Computed values

## Ti₂AlSi₃ (001) (space group Amm2, #38)
DFT-r2SCAN results
remark: on the first side of (001), nearest to Si
r2SCAN dissociative adsorption energy of H₂ (adjacent fragments): 0.41 eV